First-principles data

harmonic transition-state theory on RPBE//rev-vdW-DF2 run on reaction MoH2Cp2* → MoHCp2* + H* on Mo(110) (remark: an adsorbate's ring lies on the surface, and has nearly left its metal; it probably has a faster way to split) finished: log10(k1/s⁻¹), forward step, T = 200 °C = 11.8, log10(k1/s⁻¹), forward step, T = 300 °C = 12.0, log10(k1/s⁻¹), forward step, T = 400 °C = 12.2, log10 of the reverse rate coefficient in s⁻¹ per surface site at 300 °C, for unit coverages of the reacting species = 9.9
harmonic transition-state theory on RPBE//rev-vdW-DF2 run on dissociation of adsorbed CH2CH(CH2)O into adsorbed CH2CHCH2 and O on Ir(100) finished: log10(k1/s⁻¹), forward step, T = 200 °C = 7.9, log10(k1/s⁻¹), forward step, T = 300 °C = 8.9, log10(k1/s⁻¹), forward step, T = 400 °C = 9.7, log10 of the reverse rate coefficient in s⁻¹ per surface site at 300 °C, for unit coverages of the reacting species = 4.7
harmonic transition-state theory on r2SCAN+rVV10//rev-vdW-DF2 run on reaction Ni(EtCp)2* → Ni(EtCp)* + (EtCp)* on Al-terminated NiAl(100) (remark: the same calculation in rev-vdW-DF2 missed its lab check on barriers; DFT didn't follow the whole path) finished: log10(k1/s⁻¹), forward step, T = 200 °C = 13.0, log10(k1/s⁻¹), forward step, T = 300 °C = 13.1, log10(k1/s⁻¹), forward step, T = 400 °C = 13.1, log10 of the reverse rate coefficient in s⁻¹ per surface site at 300 °C, for unit coverages of the reacting species = -20.0, log10 of the reaction probability per incident gas molecule at 300 °C = 0.0
harmonic transition-state theory on optB88-vdW//rev-vdW-DF2 run on the reaction Al(Me-amd)* → Al* + Me-amd* on Al/Ru-terminated RuAl(110), Me-amd: N,N'-dimethylacetamidinate (remark: the same calculation in rev-vdW-DF2 missed its lab check on barriers; DFT didn't follow the whole path) finished: log10(k1/s⁻¹), forward step, T = 200 °C = 1.8, log10(k1/s⁻¹), forward step, T = 300 °C = 3.2, log10(k1/s⁻¹), forward step, T = 400 °C = 4.3, log10 of the reverse rate coefficient in s⁻¹ per surface site at 300 °C, for unit coverages of the reacting species = 7.8
harmonic transition-state theory on r2SCAN+rVV10//rev-vdW-DF2 run on the reaction HI* → H* + I* on Ru(0001) precovered with 1.9 (EtCp) per nm², 1.59 nm² cell (remark: the same calculation in rev-vdW-DF2 missed its lab check on clean surfaces' barriers) finished: log10(k1/s⁻¹), forward step, T = 200 °C = 11.6, log10(k1/s⁻¹), forward step, T = 300 °C = 11.8, log10(k1/s⁻¹), forward step, T = 400 °C = 12.0, log10 of the reverse rate coefficient in s⁻¹ per surface site at 300 °C, for unit coverages of the reacting species = -10.2
harmonic transition-state theory on rev-vdW-DF2 run on SiCl3F* → SiCl3* + F* step on ZrSi2(021) with Si termination and axes c < a < b (remark: this method missed its lab check on barriers; a lower path, on which other bonds change too, may exist; DFT didn't follow the whole path) finished: log10(k1/s⁻¹), forward step, T = 200 °C = 5.6, log10(k1/s⁻¹), forward step, T = 300 °C = 6.7, log10(k1/s⁻¹), forward step, T = 400 °C = 7.5, log10 of the reverse rate coefficient in s⁻¹ per surface site at 300 °C, for unit coverages of the reacting species = -2.1, log10 of the reaction probability per incident gas molecule at 300 °C = -6.7
harmonic transition-state theory on r2SCAN+rVV10//rev-vdW-DF2 run on the reaction CH2N* → CH2* + N* on Ni/Si-terminated NiSi(010) (axes b < a < c) (remark: the same calculation in rev-vdW-DF2 missed its lab check on barriers) finished: log10(k1/s⁻¹), forward step, T = 200 °C = 0.0, log10(k1/s⁻¹), forward step, T = 300 °C = 2.4, log10(k1/s⁻¹), forward step, T = 400 °C = 4.1, log10 of the reverse rate coefficient in s⁻¹ per surface site at 300 °C, for unit coverages of the reacting species = -7.4
harmonic transition-state theory on rev-vdW-DF2 run on reaction Rh(hfac)(CO)* → Rh(hfac)* + CO* on Rh(100), hfac: hexafluoroacetylacetonate (remark: this method missed its lab check on barriers) finished: log10(k1/s⁻¹), forward step, T = 200 °C = 8.0, log10(k1/s⁻¹), forward step, T = 300 °C = 8.9, log10(k1/s⁻¹), forward step, T = 400 °C = 9.5
harmonic transition-state theory on RPBE//rev-vdW-DF2 run on CH3CH* dissociation into CH3* and CH* on the Si/Ti-terminated Ti5Si3(0001) surface (remark: the program warned about an electronic state) finished: log10(k1/s⁻¹), forward step, T = 200 °C = 2.5, log10(k1/s⁻¹), forward step, T = 300 °C = 4.6, log10(k1/s⁻¹), forward step, T = 400 °C = 6.1, log10 of the reverse rate coefficient in s⁻¹ per surface site at 300 °C, for unit coverages of the reacting species = -2.5
harmonic transition-state theory on rev-vdW-DF2 run on reaction Hf(CH3)(NH2)Cp2* + H* → Hf(NH2)Cp2* + CH4* on Hf/N-terminated HfN(100) (remark: this method missed its lab check on barriers) finished: log10 of the forward rate coefficient in s⁻¹ per surface site at 200 °C, for unit coverages of the reactants = -6.7, log10 of the forward rate coefficient in s⁻¹ per surface site at 300 °C, for unit coverages of the reactants = -3.2, log10 of the forward rate coefficient in s⁻¹ per surface site at 400 °C, for unit coverages of the reactants = -0.7, log10 of the reverse rate coefficient in s⁻¹ per surface site at 300 °C, for unit coverages of the reacting species = -5.6
harmonic transition-state theory on optB88-vdW//rev-vdW-DF2 run on surface reaction SiH3Br_ads → SiH2Br_ads + H_ads on tetragonal MoSi2(110) terminated by both Mo and Si atoms (remark: the same calculation in rev-vdW-DF2 missed its lab check on barriers; it probably has a faster way to split; the saddle is mainly another motion than the bond's breaking; further bonds break past the saddle) finished: log10(k1/s⁻¹), forward step, T = 200 °C = 8.1, log10(k1/s⁻¹), forward step, T = 300 °C = 9.0, log10(k1/s⁻¹), forward step, T = 400 °C = 9.7, log10 of the reverse rate coefficient in s⁻¹ per surface site at 300 °C, for unit coverages of the reacting species = 8.4, log10 of the reaction probability per incident gas molecule at 300 °C = 0.0
harmonic transition-state theory on rev-vdW-DF2 run on the reaction SiH4* + F* → SiH3* + HF* on Si/Ti-terminated C54-TiSi2(131) (axes a < b < c) (remark: this method missed its lab check on barriers; a lower path, on which other bonds change too, may exist) finished: log10 of the forward rate coefficient in s⁻¹ per surface site at 200 °C, for unit coverages of the reactants = -6.5, log10 of the forward rate coefficient in s⁻¹ per surface site at 300 °C, for unit coverages of the reactants = -3.1, log10 of the forward rate coefficient in s⁻¹ per surface site at 400 °C, for unit coverages of the reactants = -0.7, log10 of the reverse rate coefficient in s⁻¹ per surface site at 300 °C, for unit coverages of the reacting species = 4.4
harmonic transition-state theory on r2SCAN+rVV10//rev-vdW-DF2 run on reaction Si2H6* + Cl* → SiH3SiH2* + HCl* on Si-terminated PtSi(011) (axes b < a < c) precovered with 6.3 Cl per nm², 1.58 nm² cell (remark: the same calculation in rev-vdW-DF2 missed its lab check on clean surfaces' barriers; the layer rearranges into a higher form than its reference, and a lower one may exist; the barrier may be too high, as the path starts above the reactants' lowest state; the surface itself rearranges) finished: log10 of the forward rate coefficient in s⁻¹ per surface site at 200 °C, for unit coverages of the reactants = -5.1, log10 of the forward rate coefficient in s⁻¹ per surface site at 300 °C, for unit coverages of the reactants = -2.2, log10 of the forward rate coefficient in s⁻¹ per surface site at 400 °C, for unit coverages of the reactants = -0.1
harmonic transition-state theory on optB88-vdW//rev-vdW-DF2 run on the reaction SiHCl3* → SiCl3* + H* on Si-terminated MnP-type RhSi(011) (axes b < a < c) precovered with 20.2 Rh per nm², 1.58 nm² cell (remark: the same calculation in rev-vdW-DF2 missed its lab check on clean surfaces' barriers; an adsorbed state may be short-lived; it may split as it lands; the path may rise further; only an estimate, as no saddle converged; may be too fast, as any rise to the separated fragments isn't counted; further bonds break past the saddle) finished: log10(k1/s⁻¹), forward step, T = 200 °C = 10.4, log10(k1/s⁻¹), forward step, T = 300 °C = 10.8, log10(k1/s⁻¹), forward step, T = 400 °C = 11.1
harmonic transition-state theory on RPBE//rev-vdW-DF2 run on reaction Zr(MeCp)2* → Zr(cyclo[C(CH2)CHCHCHCH])(MeCp)* + H* on Al-terminated D023-ZrAl3(110) finished: log10(k1/s⁻¹), forward step, T = 200 °C = -0.8, log10(k1/s⁻¹), forward step, T = 300 °C = 1.6, log10(k1/s⁻¹), forward step, T = 400 °C = 3.2, log10 of the reverse rate coefficient in s⁻¹ per surface site at 300 °C, for unit coverages of the reacting species = 6.7
harmonic transition-state theory on optB88-vdW//rev-vdW-DF2 run on the reaction SiH3Cl* → SiH3* + Cl* on Si-terminated NbSi2(10-12) precovered with 7.8 CH3O per nm², 1.53 nm² cell (remark: the same calculation in rev-vdW-DF2 missed its lab check on clean surfaces' barriers; the surface itself rearranges; an adsorbed state may be short-lived; it may split as it lands; the saddle has no imaginary mode on a rigid slab; the layer rearranges into a higher form than its reference, and a lower one may exist; the barrier may be too low, as DFT didn't follow the whole path) finished: log10(k1/s⁻¹), forward step, T = 200 °C = -11.1, log10(k1/s⁻¹), forward step, T = 300 °C = -7.5, log10(k1/s⁻¹), forward step, T = 400 °C = -4.9